r²SCAN run on amorphous InGaZnO4 (cooled at 270 K/ps), O atom (bonded to 1 In and 3 Zn; 2.69 Å from the defect) at an O vacancy holding two H (charge +2; as one H on metal and a hydroxyl; the missing O was bonded to 1 In, 1 Ga and 2 Zn; nearest metals Ga at 1.8 Å, In at 2.1 Å, Zn at 2.4 Å, Zn at 2.5 Å and In at 3.5 Å) (remark: not checked against measurements; a learned potential made the glass; without the cell's charged background, about 0.2 eV higher per unit of positive charge; with the core hole its sign may differ) finished: initial-state O 1s binding-energy shift (relative to its element's mean in the defect-free film) = 0.39 eV, initial-state O 1s binding-energy shift (relative to the same atom without the defect) = 0.44 eV
r²SCAN run on amorphous phase of In-Ga-Zn-O with 1:3:2 cation stoichiometry, O atom (bonded to 1 In, 1 Ga and 1 Zn; 2.89 Å from the defect) at interstitial H (charge +1; as a hydroxyl; nearest metals Zn at 2.5 Å, In at 2.5 Å, Ga at 2.5 Å, Zn at 2.6 Å and In at 2.7 Å) (remark: not checked against measurements; a learned potential made the glass; without the cell's charged background, about 0.2 eV higher per unit of positive charge; with the core hole its sign may differ) finished: initial-state O 1s binding-energy shift (relative to its element's mean in the defect-free film) = -0.03 eV, initial-state O 1s binding-energy shift (relative to the same atom without the defect) = 0.03 eV
r²SCAN run on amorphous In-Ga oxide (In:Ga = 1:1), O atom (bonded to 1 In and 2 Ga; 2.51 Å from the defect) at an O vacancy (charge +2; the missing O was bonded to 3 In; nearest metals In at 1.9 Å, In at 2.3 Å, In at 2.4 Å, In at 3.1 Å and Ga at 3.2 Å) (remark: not checked against measurements; a learned potential made the glass; without the cell's charged background, about 0.2 eV higher per unit of positive charge; with the core hole its sign may differ) finished: initial-state O 1s binding-energy shift (relative to its element's mean in the defect-free film) = 0.61 eV, initial-state O 1s binding-energy shift (relative to the same atom without the defect) = 0.44 eV
r²SCAN run on In2O3 in the amorphous state, O atom (bonded to 4 In; 3.89 Å from the defect) at interstitial H (charge +1; as a hydroxyl; nearest metals In at 2.6 Å, In at 2.6 Å, In at 2.7 Å, In at 3.1 Å and In at 3.3 Å) (remark: not checked against measurements; a learned potential made the glass; without the cell's charged background, about 0.2 eV higher per unit of positive charge; with the core hole its sign may differ) finished: initial-state O 1s binding-energy shift (relative to its element's mean in the defect-free film) = 0.93 eV, initial-state O 1s binding-energy shift (relative to the same atom without the defect) = 0.11 eV
r²SCAN run on amorphous In-Zn oxide (In:Zn = 2:1), O atom (bonded to 2 In and 2 Zn; 3.77 Å from the defect) at interstitial H (charge -1; as a hydroxyl; nearest metals In at 2.3 Å, Zn at 2.3 Å, In at 2.4 Å, In at 2.5 Å and In at 2.9 Å) (remark: not checked against measurements; a learned potential made the glass; it may ionize in a larger cell; metals trap two of the electrons, and in HSE06 such forms are almost never as stable as charge +1; includes a lasting rearrangement of the glass; without the cell's charged background, about 0.2 eV higher per unit of positive charge; with the core hole its sign may differ) finished: initial-state O 1s binding-energy shift (relative to its element's mean in the defect-free film) = -0.24 eV, initial-state O 1s binding-energy shift (relative to the same atom without the defect) = 0.03 eV
r²SCAN run on amorphous phase of In-Ga-Zn-O with 2:1:2 cation stoichiometry, O atom (bonded to 3 In and 1 Zn; 2.75 Å from the defect) at an O vacancy (charge 0; the missing O was bonded to 1 In, 1 Ga and 1 Zn; nearest metals Ga at 1.6 Å, Zn at 1.6 Å, In at 2.0 Å, In at 3.5 Å and Ga at 3.6 Å) (remark: not checked against measurements; a learned potential made the glass; with the core hole its sign may differ) finished: initial-state O 1s binding-energy shift (relative to its element's mean in the defect-free film) = 0.11 eV, initial-state O 1s binding-energy shift (relative to the same atom without the defect) = 0.05 eV
r²SCAN run on amorphous phase of In-Ga-Zn-O with 2:2:1 cation stoichiometry, O atom (bonded to 1 In, 1 Ga and 1 Zn; 3.43 Å from the defect) at interstitial H (charge -1; as a hydroxyl; nearest metals Zn at 2.6 Å, In at 2.7 Å, In at 2.8 Å, In at 3.0 Å and Ga at 3.2 Å) (remark: not checked against measurements; a learned potential made the glass; metals trap two of the electrons, and in HSE06 such forms are almost never as stable as charge +1; includes a lasting rearrangement of the glass; without the cell's charged background, about 0.2 eV higher per unit of positive charge; with the core hole its sign may differ) finished: initial-state O 1s binding-energy shift (relative to its element's mean in the defect-free film) = -0.24 eV, initial-state O 1s binding-energy shift (relative to the same atom without the defect) = -0.32 eV
r²SCAN run on amorphous phase of In-Ga-Zn-O with 2:1:1 cation stoichiometry, O atom (neighbours Ga at 1.94 Å (which has 5 O), Zn at 1.98 Å (4 O), In at 2.29 Å (5 O), In at 2.33 Å (5 O); 2.51 Å from the defect) at an O vacancy holding one H (charge +1; as H on metal; the missing O was bonded to 1 In, 1 Ga and 1 Zn; nearest metals Ga at 1.7 Å, Zn at 2.1 Å, In at 2.1 Å, In at 3.6 Å and In at 3.8 Å) (remark: not checked against measurements; a learned potential made the glass; without the cell's charged background, about 0.2 eV higher per unit of positive charge; with the core hole its sign may differ) finished: initial-state O 1s binding-energy shift (relative to its element's mean in the defect-free film) = 0.13 eV, initial-state O 1s binding-energy shift (relative to the same atom without the defect) = 0.59 eV
r²SCAN run on amorphous In-Ga-Zn oxide (In:Ga:Zn = 4:1:1), O atom (neighbours Zn at 2.02 Å (which has 4 O), In at 2.13 Å (5 O), In at 2.23 Å (5 O), In at 2.26 Å (5 O); 2.54 Å from the defect) at interstitial H (charge -1; as H on metal; nearest metals In at 1.8 Å, In at 2.0 Å, In at 2.9 Å, In at 3.0 Å and Ga at 3.0 Å) (remark: not checked against measurements; a learned potential made the glass; usually not the lowest form at this charge; without the cell's charged background, about 0.2 eV higher per unit of positive charge; with the core hole its sign may differ) finished: initial-state O 1s binding-energy shift (relative to its element's mean in the defect-free film) = -0.36 eV, initial-state O 1s binding-energy shift (relative to the same atom without the defect) = -0.59 eV
r²SCAN run on amorphous phase of In-Ga-Zn-O with 5:1:6 cation stoichiometry, O atom (bonded to 1 In, 1 Ga and 1 Zn; 3.05 Å from the defect) at an O vacancy holding one H (charge +1; as H on metal; the missing O was bonded to 2 In and 2 Zn; nearest metals Zn at 1.9 Å, In at 2.0 Å, In at 2.2 Å, Zn at 2.4 Å and Zn at 3.0 Å) (remark: not checked against measurements; a learned potential made the glass; without the cell's charged background, about 0.2 eV higher per unit of positive charge; with the core hole its sign may differ) finished: initial-state O 1s binding-energy shift (relative to its element's mean in the defect-free film) = -0.26 eV, initial-state O 1s binding-energy shift (relative to the same atom without the defect) = 0.08 eV
r²SCAN run on amorphous phase of In-Ga-Zn-O with 1:2:1 cation stoichiometry, O atom (bonded to 3 Ga; 2.89 Å from the defect) at an O vacancy holding one H (charge -1; as H on metal; the missing O was bonded to 1 In, 2 Ga and 1 Zn; nearest metals Ga at 1.6 Å, In at 1.8 Å, Ga at 2.1 Å, Zn at 2.6 Å and Zn at 3.6 Å) (remark: not checked against measurements; a learned potential made the glass; metals trap two of the electrons, and in HSE06 such forms are almost never as stable as charge +1; without the cell's charged background, about 0.2 eV higher per unit of positive charge; with the core hole its sign may differ) finished: initial-state O 1s binding-energy shift (relative to its element's mean in the defect-free film) = -0.12 eV, initial-state O 1s binding-energy shift (relative to the same atom without the defect) = 0.01 eV
r²SCAN run on amorphous In-Ga-Zn oxide (In:Ga:Zn = 10:1:1), O atom (bonded to 2 Ga and 1 Zn; 2.87 Å from the defect) at interstitial H (charge +1; as a hydroxyl; nearest metals Zn at 2.4 Å, In at 2.6 Å, Ga at 2.6 Å, In at 2.7 Å and In at 2.8 Å) (remark: not checked against measurements; a learned potential made the glass; without the cell's charged background, about 0.2 eV higher per unit of positive charge; with the core hole its sign may differ) finished: initial-state O 1s binding-energy shift (relative to its element's mean in the defect-free film) = 0.42 eV, initial-state O 1s binding-energy shift (relative to the same atom without the defect) = 0.00 eV
r²SCAN run on amorphous phase of In-Ga-Zn-O with 1:1:2 cation stoichiometry, O atom (bonded to 3 Zn; to 4 Zn without the defect; 3.51 Å from the defect) at an O vacancy holding two H (charge 0; as two H on metals; the missing O was bonded to 3 In and 1 Zn; nearest metals In at 2.1 Å, Zn at 2.3 Å, In at 2.5 Å, In at 2.6 Å and Zn at 3.4 Å) (remark: not checked against measurements; a learned potential made the glass; includes a lasting rearrangement of the glass; with the core hole its sign may differ) finished: initial-state O 1s binding-energy shift (relative to its element's mean in the defect-free film) = -0.23 eV, initial-state O 1s binding-energy shift (relative to the same atom without the defect) = -0.19 eV
r²SCAN run on amorphous phase of In-Ga-Zn-O with 5:1:3 cation stoichiometry, O atom (bonded to 3 In and 1 Zn; 3.97 Å from the defect) at interstitial H (charge -1; as H on metal; nearest metals Zn at 1.7 Å, In at 1.9 Å, In at 2.9 Å, Zn at 3.1 Å and In at 3.5 Å) (remark: not checked against measurements; a learned potential made the glass; usually not the lowest form at this charge; includes a lasting rearrangement of the glass; without the cell's charged background, about 0.2 eV higher per unit of positive charge; with the core hole its sign may differ) finished: initial-state O 1s binding-energy shift (relative to its element's mean in the defect-free film) = -0.36 eV, initial-state O 1s binding-energy shift (relative to the same atom without the defect) = -0.30 eV
r²SCAN run on amorphous In-Zn-O with In:Zn = 1:5, O atom (bonded to 1 In and 3 Zn; 3.53 Å from the defect) at interstitial H (charge -1; as H on metal; nearest metals Zn at 1.7 Å, Zn at 1.9 Å, Zn at 2.3 Å, Zn at 2.6 Å and Zn at 3.1 Å) (remark: not checked against measurements; a learned potential made the glass; usually not the lowest form at this charge; without the cell's charged background, about 0.2 eV higher per unit of positive charge; with the core hole its sign may differ) finished: initial-state O 1s binding-energy shift (relative to its element's mean in the defect-free film) = -0.24 eV, initial-state O 1s binding-energy shift (relative to the same atom without the defect) = -0.04 eV
r²SCAN run on amorphous phase of In-Ga-Zn-O with 1:3:6 cation stoichiometry, O atom (bonded to 1 In and 2 Ga; 3.02 Å from the defect) at an O vacancy (charge 0; the missing O was bonded to 1 Ga and 2 Zn; nearest metals Zn at 1.6 Å, Ga at 1.6 Å, Zn at 2.2 Å, Zn at 2.6 Å and Ga at 3.3 Å) (remark: not checked against measurements; a learned potential made the glass; with the core hole its sign may differ) finished: initial-state O 1s binding-energy shift (relative to its element's mean in the defect-free film) = 0.26 eV, initial-state O 1s binding-energy shift (relative to the same atom without the defect) = -0.29 eV
r²SCAN run on amorphous In-Ga-O with In:Ga = 2:1, O atom (bonded to 1 In and 2 Ga; 2.46 Å from the defect) at interstitial H (charge -1; as H on metal; nearest metals Ga at 1.8 Å, In at 1.8 Å, In at 2.9 Å, Ga at 3.0 Å and Ga at 3.3 Å) (remark: not checked against measurements; a learned potential made the glass; usually not the lowest form at this charge; without the cell's charged background, about 0.2 eV higher per unit of positive charge; with the core hole its sign may differ) finished: initial-state O 1s binding-energy shift (relative to its element's mean in the defect-free film) = -0.55 eV, initial-state O 1s binding-energy shift (relative to the same atom without the defect) = -0.09 eV
r²SCAN run on amorphous phase of In-Ga-Zn-O with 2:3:1 cation stoichiometry, O atom (of a hydroxyl; neighbours Ga at 1.90 Å (which has 4 O), In at 2.12 Å (6 O); H at 1.004 Å; 1.0 Å from the defect) at interstitial H (charge -1; as a hydroxyl; nearest metals Ga at 2.5 Å, In at 2.5 Å, Ga at 2.6 Å, Ga at 3.0 Å and Ga at 3.0 Å) (remark: not checked against measurements; a learned potential made the glass; it may ionize in a larger cell; metals trap two of the electrons, and in HSE06 such forms are almost never as stable as charge +1; without the cell's charged background, about 0.2 eV higher per unit of positive charge; with the core hole its sign may differ) finished: initial-state O 1s binding-energy shift (relative to its element's mean in the defect-free film) = 0.64 eV, initial-state O 1s binding-energy shift (relative to the same atom without the defect) = 0.58 eV
r²SCAN run on amorphous phase of In-Ga-Zn-O with 3:1:2 cation stoichiometry, O atom (neighbours In at 2.08 Å (which has 6 O), In at 2.14 Å (5 O), In at 2.15 Å (5 O), In at 2.63 Å (5 O); 2.65 Å from the defect) at an O vacancy (charge 0; the missing O was bonded to 3 In; nearest metals In at 1.8 Å, In at 1.8 Å, In at 2.1 Å, Ga at 3.6 Å and Zn at 3.7 Å) (remark: not checked against measurements; a learned potential made the glass; with the core hole its sign may differ) finished: initial-state O 1s binding-energy shift (relative to its element's mean in the defect-free film) = 0.31 eV, initial-state O 1s binding-energy shift (relative to the same atom without the defect) = 0.30 eV
r²SCAN run on Ga2O3 in the amorphous state, O atom (neighbours Ga at 1.89 Å (which has 5 O), Ga at 2.05 Å (5 O), Ga at 2.07 Å (4 O), Ga at 2.16 Å (5 O); 3.45 Å from the defect) at an O vacancy (charge +2; the missing O was bonded to 3 Ga; nearest metals Ga at 2.4 Å, Ga at 2.5 Å, Ga at 2.6 Å, Ga at 3.5 Å and Ga at 3.5 Å) (remark: not checked against measurements; a learned potential made the glass; includes a lasting rearrangement of the glass; without the cell's charged background, about 0.2 eV higher per unit of positive charge; with the core hole its sign may differ) finished: initial-state O 1s binding-energy shift (relative to its element's mean in the defect-free film) = 0.19 eV, initial-state O 1s binding-energy shift (relative to the same atom without the defect) = 0.71 eV
r²SCAN run on amorphous In-Zn-O with In:Zn = 5:1, O atom (bonded to 4 In; 3.44 Å from the defect) at interstitial H (charge -1; as H on metal; nearest metals In at 2.0 Å, In at 2.0 Å, In at 2.7 Å, In at 3.1 Å and In at 3.2 Å) (remark: not checked against measurements; a learned potential made the glass; usually not the lowest form at this charge; includes a lasting rearrangement of the glass; without the cell's charged background, about 0.2 eV higher per unit of positive charge; with the core hole its sign may differ) finished: initial-state O 1s binding-energy shift (relative to its element's mean in the defect-free film) = -0.12 eV, initial-state O 1s binding-energy shift (relative to the same atom without the defect) = -0.07 eV
r²SCAN run on amorphous In-Ga-Zn oxide (In:Ga:Zn = 2:1:3), O atom (bonded to 2 In and 1 Zn; to 2 In and 2 Zn without the defect; 3.67 Å from the defect) at interstitial H (charge -1; as H on metal; nearest metals Zn at 1.6 Å, Zn at 1.7 Å, In at 2.9 Å, In at 3.1 Å and Zn at 3.3 Å) (remark: not checked against measurements; a learned potential made the glass; usually not the lowest form at this charge; without the cell's charged background, about 0.2 eV higher per unit of positive charge; with the core hole its sign may differ) finished: initial-state O 1s binding-energy shift (relative to its element's mean in the defect-free film) = 0.13 eV, initial-state O 1s binding-energy shift (relative to the same atom without the defect) = 0.05 eV